{"compound": "near-interface Ga vacancy in a pseudomorphic Al0.5Ga0.5N/GaN(0001) heterostructure", "system": "interface 1: Ga-polar GaN(0001) against Al0.5Ga0.5N, site 6.2 Å into GaN with 4 N neighbours", "method": "HSE", "remark": "one site in one model; a broken-symmetry spin state; this method missed its lab check", "effective electron correlation energy, U_eff, of the defect in charge state 0 [eV]": 0.69}
{"compound": "O vacancy near the interface of Hf0.5Zr0.5O2/SiO2 on the Si(001) substrate", "system": "2.7 Å into the amorphous Hf0.5Zr0.5O2 from interface 2, the first interface of SiO2 with Hf0.5Zr0.5O2, at a site bonded to 1 Hf + 2 Zr", "method": "HSE", "remark": "one site in one model; includes a wider rearrangement of the stack; not converged with the cell's size; a lower structure may be missing; this method missed its lab check", "effective electron correlation energy, U_eff, of the defect in charge state +1 [eV]": -0.25}
{"compound": "near-interfacial germanium vacancy in a SiO2/Si0.75Ge0.25 heterostructure ((001) orientation, Si0.75Ge0.25 strained to match Si)", "system": "6.1 Å into Si0.75Ge0.25 from interface no. 2, site having 1 Ge and 3 Si atoms as bonding partners", "method": "HISS", "remark": "one site in one model; a nearby site is lower; a lower state of another sort isn't counted; not converged with the cell's size; the same calculation in HSE06 missed its lab check", "effective electron correlation energy, U_eff, of the defect in charge state 0 [eV]": 0.38, "effective electron correlation energy, U_eff, of the defect in charge state -1 [eV]": 0.40}
{"compound": "Cu_In near the a-HfO2/a-In3GaZn2O8 interface", "system": "at a depth of 0.6 Å in amorphous In3GaZn2O8 from interface 2, 6-fold coordinated by O", "method": "HISS", "remark": "one site in one model; not converged with the cell's size", "effective electron correlation energy, U_eff, of the defect in charge state -1 [eV]": 2.76}
{"compound": "missing O atom near the interface of amorphous HfO2 with amorphous Al2O3", "system": "at a depth of 3.0 Å in amorphous HfO2 from interface 1, 3-fold coordinated by Hf", "method": "r²SCAN", "remark": "one site in one model; not converged with the cell's size; a lower structure may be missing; the same calculation in HSE06 missed its lab check", "effective electron correlation energy, U_eff, of the defect in charge state +1 [eV]": -0.16}
{"compound": "Si on C's site near the interface of SiO2 on the polar faces of 4H-SiC (model 3)", "system": "6.4 Å into the 4H-SiC from interface 1, the Si face, (0001), of 4H-SiC against SiO2, at a site bonded to 4 Si", "method": "HISS", "remark": "one site in one model; the same calculation in HSE06 missed its lab check", "effective electron correlation energy, U_eff, of the defect in charge state +1 [eV]": 0.67}
{"compound": "Si vacancy near the interface of nitrided SiO2 on Si(110)", "system": "site with 4 bonded Si neighbours, 8.4 Å into Si from interface 1", "method": "HISS", "remark": "one site in one model; the same calculation in HSE06 missed its lab check", "effective electron correlation energy, U_eff, of the defect in charge state +1 [eV]": 0.33, "effective electron correlation energy, U_eff, of the defect in charge state 0 [eV]": 0.56, "effective electron correlation energy, U_eff, of the defect in charge state -1 [eV]": 0.22}
{"compound": "substitutional nitrogen impurity (N_O) in an amorphous oxide of In and Ga in the atomic ratio 1:5", "system": "at the oxygen site bound to gallium at 1.86 and 1.89 Å and to indium at 2.08 Å before defect formation", "method": "DD-PBE0", "remark": "a learned potential made the glass; not checked against measurements, and a related check on crystals missed; a single hole may be bound too weakly; one site in one model; includes a lasting rearrangement of the glass", "effective Hubbard correlation energy U of the defect [eV]": 1.33}
{"compound": "oxygen vacancy near the Si4O5N2/Si(001) interface", "system": "at a depth of 4.8 Å in amorphous Si4O5N2 from interface 2, 2-fold coordinated by Si", "method": "HISS", "remark": "one site in one model; the carrier is trapped on other atoms nearby; its rebonding leaves an atom further out short of a bond; not converged with the cell's size; the same calculation in HSE06 missed its lab check", "effective electron correlation energy, U_eff, of the defect in charge state +1 [eV]": -0.78}
{"compound": "oxygen interstitial (O_i) in amorphous Ga2O3", "system": "where it rests as peroxide at charge 0, bond lengths O–Ga 2.14, 2.16 Å on one end and O–Ga 1.84 Å on the other", "method": "HSE06 (relaxed in HSE06)", "remark": "a learned potential made the glass; not checked against measurements, and a related check on crystals missed; one site in one model; a lower form of another sort isn't counted", "effective Hubbard correlation energy U of the defect [eV]": -1.18}
{"compound": "near-interface hydrogen interstitial in a-Al2O3/ML-MoS2", "system": "0.3 Å deep on the ML MoS2 side of interface 2, +1 charge state bonded to 1 O, -1 charge state bonded to 1 S", "method": "r2SCAN+rVV10", "remark": "one site in one model; includes a wider rearrangement of the stack; its depth differs with its charge; the same calculation in HSE06 missed its lab check", "effective electron correlation energy, U_eff, of the defect in charge state 0 [eV]": -3.07}
{"compound": "vacant arsenic site near the boundary between the HfO2 overlayer and gallium-terminated GaAs(001)", "system": "GaAs side of interface 1 (upper cation-terminated (001) face, against HfO2), 4.7 Å deep, coordinated by 4 Ga", "method": "r²SCAN", "remark": "one site in one model; the defect moves or rebonds away from this site; not converged with the cell's size; the same calculation in HSE06 missed its lab check", "effective electron correlation energy, U_eff, of the defect in charge state -1 [eV]": 0.44, "effective electron correlation energy, U_eff, of the defect in charge state -2 [eV]": -0.34}
{"compound": "interstitial O near the interface of amorphous Al2O3 on amorphous In3GaZn2O8", "system": "2.4 Å into the amorphous In3GaZn2O8 from interface 1, bonded to 2 Ga + 1 O at charge +2, bonded to 2 Ga + 1 Zn at charge -2", "method": "r²SCAN", "remark": "one site in one model; the defect moves or rebonds away from this site; not converged with the cell's size; its depth differs with its charge; the same calculation in HSE06 missed its lab check", "effective electron correlation energy, U_eff, of the defect in charge state -1 [eV]": -0.78}
{"compound": "interstitial O in amorphous In-Ga oxide (In:Ga = 1:1)", "system": "at a site where it rests at charge 0 as a peroxide ion, with O bonded to In at 2.26 Å, In at 2.31 Å, In at 2.41 Å, and O bonded to In at 2.16 Å, In at 2.30 Å", "method": "HSE06 (relaxed in HSE06)", "remark": "a learned potential made the glass; not checked against measurements, and a related check on crystals missed; one site in one model; a lower form of another sort isn't counted", "effective Hubbard correlation energy U of the defect [eV]": -0.93}
{"compound": "one N atom replacing one O atom in amorphous In-Ga-Zn oxide (In:Ga:Zn atomic ratio 1:4:1)", "system": "average over 6 substitutional sites, each replaced O with 3 neighbouring Ga atoms", "method": "HSE", "remark": "a learned potential made the glass; not checked against measurements, and a related check on crystals missed; a single hole may be bound too weakly", "effective Hubbard correlation energy U of the defect [eV]": -0.38}
{"compound": "N_O near the a-Al2O3/a-InGaZn4O7 interface", "system": "at a depth of 2.3 Å in amorphous Al2O3 from interface 1, 4-fold coordinated by Al", "method": "TASK", "remark": "one site in one model; the same calculation in HSE06 missed its lab check", "effective electron correlation energy, U_eff, of the defect in charge state 0 [eV]": 0.76}
{"compound": "interstitial H near the interface of SiO2 on relaxed Si0.25Ge0.75(001)", "system": "d = 0.4 Å from interface 1 into Si0.25Ge0.75, q = +1: 2 Si neighbours, q = -1: 1 Si neighbours", "method": "TASK", "remark": "one site in one model; its rebonding leaves an atom further out short of a bond; the same calculation in HSE06 missed its lab check", "effective electron correlation energy, U_eff, of the defect in charge state 0 [eV]": -0.52}
{"compound": "near-interface N vacancy in Si3N4/GaN(1-100)", "system": "at a depth of 3.5 Å in amorphous Si3N4 from interface 2, 3-fold coordinated by Si", "method": "TASK", "remark": "one site in one model; the defect moves or rebonds away from this site; the same calculation in HSE06 missed its lab check", "effective electron correlation energy, U_eff, of the defect in charge state 0 [eV]": -0.88}
{"compound": "O vacancy near the monoclinic-ZrO2(001)/amorphous-SiO2 interface", "system": "5.9 Å from interface 2 on the m-ZrO2 side, 3-fold Zr-coordinated site", "method": "HISS", "remark": "one site in one model; the same calculation in HSE06 missed its lab check", "effective electron correlation energy, U_eff, of the defect in charge state +1 [eV]": 0.43, "effective electron correlation energy, U_eff, of the defect in charge state 0 [eV]": 1.01, "effective electron correlation energy, U_eff, of the defect in charge state -1 [eV]": 0.22}
{"compound": "N_O near the a-SiO2/a-InGaZnO4 interface", "system": "2.5 Å deep in the a-InGaZnO4 layer measured from interface 1, bonded to 1 Ga, 1 In and 1 Zn", "method": "TASK", "remark": "one site in one model; includes a wider rearrangement of the stack; not converged with the cell's size; the same calculation in HSE06 missed its lab check", "effective electron correlation energy, U_eff, of the defect in charge state +1 [eV]": -1.03, "effective electron correlation energy, U_eff, of the defect in charge state 0 [eV]": 0.46}